{"formula": "ordered CdTe0.75Se0.25", "sg": "P-43m", "case": "Cd-site Li (Li_Cd)", "xc": "a hydrogen-like model (on r2SCAN+rVV10's band mass)", "remark": "a hydrogen-like estimate", "energy of the defect's acceptor level (E_VBM = 0) [eV]": 0.08, "depth of the deepest CTL from the closest band edge [eV]": 0.08}
{"formula": "Ag2CdSiSe2S2", "sg": "C2", "case": "Ga on Si's site", "xc": "a hydrogen-like model (on r2SCAN's band mass)", "remark": "a hydrogen-like estimate", "energy of the defect's acceptor level (E_VBM = 0) [eV]": 0.15, "depth of the deepest CTL from the closest band edge [eV]": 0.15}
{"formula": "wurtzite SiC", "case": "Si-site Cu (Cu_Si)", "xc": "r2SCAN, against HSE06's band edges", "energy of the defect's acceptor level (E_VBM = 0) [eV]": 1.43, "depth of the deepest CTL from the closest band edge [eV]": 1.43}
{"formula": "AlTaO4", "sg": "C2/m", "case": "Al-site Be (Be_Al)", "xc": "r2SCAN, against HSE06's band edges", "energy of the defect's acceptor level (E_VBM = 0) [eV]": 1.74, "depth of the deepest CTL from the closest band edge [eV]": 1.74}
{"formula": "Ga7Te10", "sg": "R32", "case": "Ga-site Ag (Ag_Ga)", "xc": "r2SCAN+rVV10, against HSE06's band edges", "energy of the defect's acceptor level (E_VBM = 0) [eV]": 0.72, "depth of the deepest CTL from the closest band edge [eV]": 0.72}
{"formula": "thoreaulite (SnTa2O6)", "case": "O interstitial (O_i)", "xc": "r2SCAN, against HSE06's band edges", "energy of the defect's acceptor level (E_VBM = 0) [eV]": 1.57}
{"formula": "WZ InAs", "case": "As-site B (B_As)", "xc": "r2SCAN, against HSE06's band edges", "energy of the defect's acceptor level (E_VBM = 0) [eV]": 0.06, "depth of the deepest CTL from the closest band edge [eV]": 0.12}
{"formula": "ordered ZnTe0.8Se0.2", "sg": "P3m1", "case": "Te-site As (As_Te)", "xc": "r2SCAN+rVV10, against HSE06's band edges", "remark": "with a trapped carrier that spread in a larger cell", "energy of the defect's acceptor level (E_VBM = 0) [eV]": 0.33, "depth of the deepest CTL from the closest band edge [eV]": 0.33}
{"formula": "ordered Ge0.5Si0.5S2", "sg": "I-4", "case": "Si-site Bi (Bi_Si)", "xc": "r2SCAN, against HSE06's band edges", "energy of the defect's acceptor level (E_VBM = 0) [eV]": 1.75, "depth of the deepest CTL from the closest band edge [eV]": 1.75}
{"formula": "ordered BeSnAs0.5P1.5", "sg": "C2", "case": "Sn-site Al (Al_Sn)", "xc": "a hydrogen-like model (on r2SCAN's band mass)", "remark": "a hydrogen-like estimate", "energy of the defect's acceptor level (E_VBM = 0) [eV]": 0.03, "depth of the deepest CTL from the closest band edge [eV]": 0.03}
{"formula": "Ge2As2Se5", "sg": "P-3m1", "case": "As-site Cd (Cd_As)", "xc": "a hydrogen-like model (on r2SCAN+rVV10's band mass)", "remark": "a hydrogen-like estimate", "energy of the defect's acceptor level (E_VBM = 0) [eV]": 0.00, "depth of the deepest CTL from the closest band edge [eV]": 0.00}
{"formula": "ZnHfN2", "sg": "P3m1", "case": "O at an interstitial site (O_i)", "xc": "r2SCAN, against HSE06's band edges", "energy of the defect's acceptor level (E_VBM = 0) [eV]": 1.45, "depth of the deepest CTL from the closest band edge [eV]": 1.45}